In5AsSb4 in No. 8, neutral indium on the antimony site (site 3 of 4), 30-atom supercell; r2SCAN meta-GGA; mean outward displacement of first-shell atoms from the defect site: -0.036 Å; maximum change in position of a host atom: 0.065 Å
Ca3Ag2F8 in P2/m, (100) surface, 6.7 Å film; DFT (PBEsol); surface energy σ: 0.3 J/m²
Fe2Pd3Ni(100) in No. 12, 11.8 Å thick film; r2SCAN meta-GGA; E_vac − EF: 4.2 eV
Ga2Al3(10-11) in No. 166, 7.5 Å thick film; MGGAC; E_vac − EF: 4.4 eV
K2PdS2(100) in No. 71, 10.8 Å thick film; SCAN+rVV10; theoretical electronic band gap: 0.4 eV
bcc gold(311), 9.3 Å thick film; HSE06 hybrid DFT (remark: doubtful: it includes the strain energy of another functional's geometry); surface energy σ: 0.9 J/m²; vs observed: Au (fcc, Fm-3m): mean surface energy = 1.4 J/m²
NbMo4SSe9, neutral niobium on the molybdenum site (next to 6 Se) in a sheet, 30-atom supercell; r2SCAN+SOC (remark: doubtful); E_vac − EF: 5.6 eV
RbLaS2(11-20) in No. 166, 8.5 Å thick film; r2SCAN+D4; electron affinity: 1.6 eV